Calculated properties

Crystal, Symmetry, System, Functional, Remark, Result
ordered CdS0.1Se0.5Te0.4, P1, "point defect Va_Se^0 (site 5 of 5), 40-site supercell, all Δμ = 0 relative to the elemental phases", r²SCAN, -, formation enthalpy 2.8 eV
chromium aluminum boride (CrAlB), P2/m, -, PBEsol+DMFT, -, theoretical band-gap energy 0.0 eV
barium scandium bismuth oxide (Ba3ScBi2O9), P-3m1, "point defect Sc_Ba^0 (site 2 of 2), supercell of 30 atoms", r²SCAN, -, average outward displacement of the defect's nearest neighbors -0.062 Å; largest atomic shift in the host crystal 0.356 Å
calcium titanium fluoride (CaTiF6), Fm-3m, "point defect O_F, 1 of 24 replaced", AM05, -, total magnetization of the cell 1 Bohr magnetons; highest spin magnetic moment among all atomic sites 0.861 Bohr magnetons
Ca3Ta3WN7Cl, Cm, small pair separation, r²SCAN, -, electronic density of states near the Fermi level (within about 0.4 eV) 0.345 states/eV per atom
LaAgS2O8, P-3m1, -, ωB97X, -, extinction coefficient k at 589 nm 0.000; extinction coefficient k at 193 nm 0.000
intermetallic Zr3ZnIn2, P4/mmm, "point defect Pb_In, 1 of 18 replaced", r²SCAN, -, electronic density of states near the Fermi level (within about 0.4 eV) 0.708 states/eV per atom
calcium manganese fluoride (CaMnF6), C2/m, "(010) slab, 5.7 Å thick", r²SCAN, -, magnetic moment 0.4 Bohr magnetons per atom
NiAs-type TiS, -, "point defect Fe_Ti, 1 of 18 replaced", r²SCAN, -, electron spin polarization in an energy window around EF -1.38 %; highest spin magnetic moment among all atomic sites 2.931 Bohr magnetons
HfPtS4, P-3m1, "neutral S vacancy (next to 3 Hf), 24-atom cell", TASK, -, total magnetization of the cell 2 Bohr magnetons; highest spin magnetic moment among all atomic sites 0.347 Bohr magnetons
Ti2In5, P4/mbm, "Ag substituting for In (site 1 of 2), 1 in 20", HSE06, -, electronic density of states near the Fermi level (within about 0.4 eV) 0.537 states/eV per atom
zirconium palladium sulfide (Zr2PdS6), P-1, -, r²SCAN, doubtful, conduction-band effective mass 0.42 mₑ
Bi2InS4I, C2/m, "(010) surface, 5.9 Å film", PBEsol, -, theoretical band-gap energy 1.2 eV
intermetallic Co5Pd, P-3m1, "(11-20) slab, 7.6 Å thick", HISS, "doubtful: the run may have ended in a false, metastable or unconverged electronic or spin state", electron work function 4.3 eV
HfTi2GeO8, Cm, "point defect In_Ti (5-fold site), 1 of 6 replaced", vdW-DF-C09, -, theoretical highest occupied to lowest unoccupied eigenvalue gap 0.494 eV
Ti2Sn2SSe7, P3m1, "neutral Sn vacancy (site 1 of 2), 36-atom cell, from the pure elements", LDA, doubtful: it includes the strain energy of another functional's geometry, formation enthalpy 4.3 eV